Calculated properties

HfPt2S6 (hafnium platinum sulfide) (R-3, No. 148); rVV10; lowest zone-centre optic mode frequency (negative when imaginary) -38.43 1/cm
CaHN (Ama2, No. 40); PBEsol+D3(BJ); volume 10.3 Å³ per atom